Computed values

r2SCAN+D3(BJ) predicts that a neutral Vac_P center in BPS4 (I222) (under +2.4% of biaxial strain in the (001) plane, 36-atom cell) has a net spin moment of the cell of 1 μB and a largest spin moment on one atom of 0.142 μB.
PBE+D3(BJ) predicts that W2MoS5Se (Cm) has a mean spacing of the layers of 6.092 Å.